DFT results

rev-vdW-DF2 predicts that Al(hfac)(CH3) adsorbed on Rh(111) (hfac: hexafluoroacetylacetonate) (remark: this method missed its lab check) has an E_form (ref. Al(s), CH4(g), H2O(g), HF(g), H2(g)) of 5.83 eV. PBEsol predicts that wurtzite GaN with Gd on 33.3% of the cation sites ((0001) film at +1% biaxial strain, one quasi-random Ga32Gd16N48 cell) (remark: not checked against measurements) has an ε_11^S (static, ⊥ c) of 12.77 and an ε_∥(0) for E ∥ c at fixed strain of 16.65. HSE06 gives O substituting for Te in free-standing monolayer 2H-MoTe2 (remark: a lower bound, as the guest's own compounds aren't counted; not checked against measurements) an E_form of the neutral defect, Mo-rich, O reference: O2 gas of -1.90 eV and an E_form of the neutral defect, Te-rich, O reference: O2 gas of -1.40 eV. DD-r2SCAN predicts that O on C's site in 4H-SiC [P63mc] (in its lowest form at each charge) (remark: not checked against measurements) has a relaxation volume ΔV_rel of the 0 charge state of 2.6 Å³, a dE_f/dε for biaxial strain in the (001) plane, tension positive, q = 0 of -34 meV/%, a minimum ∂E_form/∂ε over orientations, uniaxial tension along [100] with lateral relaxation, charge state 0 of -82 meV/% and a maximum ∂E_form/∂ε over orientations, uniaxial tension along [100] with lateral relaxation, charge state 0 of 123 meV/%. RPBE//rev-vdW-DF2 gives the elementary step CH2* → CH* + H* on the Si-terminated (210) surface of TiSi (cell with b < c < a) an energy barrier for the surface reaction from the adsorbed initial state of 0.99 eV. scalar-relativistic CCSD(T) predicts that a two-atom system of uncharged Rb and Mo in free space (pair energy minus the sum of the isolated-atom energies, lowest state found) (remark: not checked against measurements) has a two-body interaction energy at 0.45 Å separation of 3285.4 eV, a two-body interaction energy at 0.5 Å separation of 2342.8 eV, a two-body interaction energy at 0.6 Å separation of 1279.7 eV, a two-body interaction energy at 0.7 Å separation of 765.7 eV, a two-body interaction energy at 0.8 Å separation of 482.9 eV and a two-body interaction energy at 0.9 Å separation of 310.5 eV. r2SCAN-D4//ωB97X-D3(BJ) gives the gas-phase ion-pair formation e⁻ + MoO2Et → Mo(O)Et⁺ (rearranged) + O⁻ + e⁻ (remark: not checked against measurements; a ground state's spin is unsure) a thermodynamic threshold energy at 0 K of 12.84 eV. RPBE predicts that a single Ru adatom at a type-A step edge (square microfacet) of Pt(111) (remark: the adatom is metastable, as it's lower once it enters or rearranges the surface) has a relative energy of the lower-edge step site (terrace = 0) of -1.033 eV. ωB97M-V/SMD//B3LYP-D4 gives the aqueous cleavage of the Si-O bond of Si(OH)3-OH by acid hydrolysis with H3O⁺ (3 further explicit waters, etchant at 1 mol/L, associative path) (remark: this method missed its lab check; the change with temperature is unreliable; probably too high, as the hydronium must stay beside the bond) a ΔG‡ at 80 °C (maximum rise in G from the reactants or any prior minimum) of 77.9 kJ/mol, a log10 of the reaction rate per bond in 1/s from the Eyring equation at 80 °C with 1 M etchant of 1.3, a ΔG‡ at 160 °C (maximum rise in G from the reactants or any prior minimum) of 93.4 kJ/mol and a log10 of the reaction rate per bond in 1/s from the Eyring equation at 160 °C with 1 M etchant of 1.7. PBEsol predicts that Zr randomly substituted for Al in Al3Zr [I4/mmm] (D023 phase, concentration of 16% on the Al sublattice, or 12.0 per 100 total lattice sites) has a typical nearest-neighbour Zr–Zr separation of 2.98 Å, a typical d_NN(Zr→Al) of 2.84 Å and a typical nearest-neighbour Al–Al separation of 2.84 Å. HSE06 predicts that substitutional Ba in cubic diamond (C) (remark: not converged with the cell's size; the host's gap may be too narrow) has a (+2/+1) CTL above the VBM of 1.28 eV, a (+2/+1) CTL below the CBM of 4.02 eV, a (+1/0) CTL above the VBM of 1.71 eV, a (+1/0) CTL below the CBM of 3.59 eV, a (0/−1) CTL above the VBM of 3.59 eV and a (0/−1) CTL below the CBM of 1.71 eV. HSE06 predicts that interstitial H near the interface of amorphous HfO2 on amorphous Al2O3 (2.3 Å into the amorphous HfO2 from interface 2, bonded to 1 O at charge +1, bonded to 2 Hf at charge -1) (remark: one site in one model) has a net spin moment of the cell at charge +1 of 0.00 Bohr magnetons, a distance from the H atom to its nearest bonded neighbor, O, in the +1 charge state of 0.979 Å and an intrinsic atomic orbital (IAO) partial charge of H in charge state +1 of 0.38 e. r2SCAN ΔSCF on r2SCAN+rVV10 geometries gives a C atom (bonded to 2 H and C, and to Al of the surface) of intact adsorbed AlEt3 on non-crystalline Al2O3 carrying 7.2 fluorine atoms per nm² of surface (coverage = 0.90/nm2) (remark: its lab check passed, but had no case like this; one small patch, and a learned potential made the glass; the surface is metastable, as it has a lower form; partly dissociated, with a bond stretched by over 18%; a bond of the surface opens) a C 1s core ionization energy (relative to the vacuum level of the surface with no adsorbate, calibrated using one experimental peak) of 290.37 eV. r2SCAN gives substitutional Ni in Ag [Fm-3m] (remark: the same calculation in PBEsol missed its lab check) a V_rel of -7.2 Å³, a rate of change of formation energy with (111) in-plane biaxial tensile strain of 51 meV/% and a dE_f/dε (uniaxial stress ∥ [100], tensile ε > 0) of 7 meV/%. HSE06-D3(BJ)//r2SCAN+rVV10 gives the reaction SiH3* + H* → SiH2* + H2(g) (elimination from an adsorbed fragment; the group's H leaves with the other site's H, and its Si atom bonds to that site) at neighbouring atoms of two dimers in one row (Si-SiH3 and Si-H) on 2×1-reconstructed Si(001), otherwise H-terminated (in-plane supercell area 2.36 nm²) (remark: not checked against measurements) an energy change of reaction, final state = separated products of 1.30 eV, a pre-desorption reaction energy (to adsorbed products) of 1.21 eV and a ΔE_des of the gaseous product of 0.08 eV. HSE06 on r2SCAN geometries gives a Ga atom (bonded to 5 O; to 4 O without the defect; 3.09 Å from the defect) at an O vacancy (charge +2; the missing O was bonded to 3 Ga; nearest metals Ga at 1.9 Å, Ga at 2.1 Å, Ga at 2.3 Å, Ga at 3.0 Å and Ga at 3.1 Å) in amorphous form of Ga2O3 (remark: such values missed their lab check; a learned potential made the glass; includes a lasting rearrangement of the glass; the sign means little, as η is near 1) a nuclear quadrupole coupling constant C_Q of ⁷¹Ga of 13.4 MHz. rev-vdW-DF2 predicts that a single C dopant replacing a host atom 2.3 Å under the Ru(10-11) surface (carbon relaxes away from the ideal site) (remark: metastable, as a structure with a displaced host atom lies lower) has a height of the carbon atom over the uppermost atoms of the pristine surface of -1.23 Å, an off-site displacement of C of 1.24 Å, a shortest C–Ru distance of 1.94 Å, a q_Bader(C) of -0.56 e and a maximum host-atom displacement Δr_max of 0.28 Å. PW6B95-D3(BJ)//ωB97X-D3(BJ) predicts that the product complex of the gas-phase reaction CoCp(CO)2 + Si(CH3)(OSiH3)3 → Co(CH3)(CO)2 + Si(OSiH3)3(cyclo[CHCHCHCHCH]) (singlet; second reactant: a molecular model of a methyl; surface modeled: a low-k organosilicate) (remark: not checked against measurements) has a H_rel (298 K, separated reactants as zero) of 148.7 kJ/mol. PBEsol predicts that the 8-formula-unit anatase TiO2 cell containing 1 Al_Ti and 1 F_O (energetically most favorable arrangement found, no external stress, Cm space group, axes of the anatase parent cell with a ≤ b) (remark: the same calculation in r2SCAN+rVV10 missed its lab check) has an a-axis soft-mode frequency of 144 1/cm, a b-axis soft-mode frequency of 186 1/cm, a soft-mode frequency along the c axis of 238 1/cm, a soft-mode dielectric strength normalised to the sum over all polar phonons (E ∥ a) of 0.20, a soft-mode fraction of the ionic dielectric constant along b of 0.14 and a soft-mode share of the c-axis lattice permittivity of 0.15. DD-RSH-CAM predicts that an interstitial B atom in hawleyite (CdS) (remark: a lower state may be missing; this method missed its lab check) has a highest stable charge state of 3 e and a lowest stable charge state of 0.00 e. rev-vdW-DF2 predicts that MoO2(C2H5)I* → MoO2I* + C2H5* on Mo(110) (remark: this method missed its lab check) has an energy barrier for the surface reaction from the adsorbed initial state of 0.45 eV. HSE06-D3(BJ) on r2SCAN+rVV10 geometries predicts that a parallel bilayer of InSe in AbbA AbbA stacking (in-plane lattice strained +4% along both axes, site letters run upward, cations lowercase and anions uppercase) (remark: not checked against measurements; sensitive to the layer spacing, which this method didn't relax) has a stacking energy relative to AbbA BccB of 166.34 meV per unit cell. optB88-vdW//rev-vdW-DF2 gives SiH3F_ads → SiH2F_ads + H_ads on silicon-terminated TaSi2(10-12) (remark: not checked against measurements) a reaction energy E_rxn, non-interacting separate adsorbates of -0.31 eV. r2SCAN+rVV10//rev-vdW-DF2 predicts that the decomposition of adsorbed CHC to adsorbed CH and adsorbed atomic carbon over the Si-terminated (011) surface of MnP-structured RhSi (lattice constants b < a < c) (remark: the same calculation in rev-vdW-DF2 missed its lab check) has an energy barrier for the surface reaction from the adsorbed initial state of 2.96 eV.